| Formula | System | Method | Remark | net Ir deposition per ALD cycle at 100 °C [atoms/nm²] |
|---|---|---|---|---|
| Ir thermal ALD on Ir(111) with IrCl(CO)3 as the precursor and CH3OH as the co-reactant | doses: 10 Pa for 2 s then 100 Pa for 10 s, with 5 s purges | a mean-field microkinetic model on r2SCAN+rVV10//rev-vdW-DF2 (worse than guessing on published processes) | this model missed its lab check; the model has no sink for the precursor's carbon, so any that stays limits growth; no growth of Ir, with solid C favoured; that may be false, as this functional puts deposition too far uphill; not yet steady | 0.017 |